TaPSe (Immm) | SG4 | electronic DOS in a window of about ±0.4 eV centered on the Fermi energy 0.432 states/eV per atom
BaLaZn4 (P6/mmm) | AM05 | electronic DOS in a window of about ±0.4 eV centered on the Fermi energy 0.774 states/eV per atom
CdSnS2 (P4/mmm) | rVV10 | electronic DOS in a window of about ±0.4 eV centered on the Fermi energy 0.176 states/eV per atom | max. Γ phonon freq. (computed cell) 233.8 cm^-1
Hf2SnPtSe8 (P2/m) | DFT (LDA) | electronic DOS in a window of about ±0.4 eV centered on the Fermi energy 0.273 states/eV per atom
Cs2PbClI5 (I4mm) | BLYP | electronic DOS in a window of about ±0.4 eV centered on the Fermi energy 0.697 states/eV per atom
RuCo2Ni2 (C2/m) | HSEsol | electronic DOS in a window of about ±0.4 eV centered on the Fermi energy 0.516 states/eV per atom | spin polarization around the Fermi energy -47.80 % | maximum local spin moment 2.111 μ_B
ordered Sn0.25Ge1.75C (P3m1), +1% uniaxial strain along [11-20] | DFT-HSE06 | electronic DOS in a window of about ±0.4 eV centered on the Fermi energy 0.111 states/eV per atom | E_strain 0.850 meV atom⁻¹ | σ_uniaxial (tensile > 0) 1.681 GPa
MgZn7Si4 (P-43m) | HISS (remark: doubtful) | electronic DOS in a window of about ±0.4 eV centered on the Fermi energy 0.132 states/eV per atom